When the etch step (*O)3Si(OH) + HF(g) + H2O(g) → (*O)3SiF + H2O(g) + H2O(g) (HF replacing OH, with H2O as the proton's relay) on α-cristobalite SiO$_2$(101) with 4.9 Q3 silanols per nm² (periodic surface cell, 1.63 nm² in area) is calculated with HSE06-D3(BJ)//r2SCAN+rVV10 (remark: not checked against measurements), the joint adsorption energy of both molecules prior to reaction, with negative values for bound states is -1.37 eV, the ΔE (separated reactants → separated products) is -0.23 eV, the minimum ΔE$_{rxn}$ over the sites sampled (separated reactants → separated products) is -0.32 eV, the E(adsorbed products) − E(separated reactants) is -1.41 eV and the ΔE$_{des}$ for both gaseous products is 1.19 eV.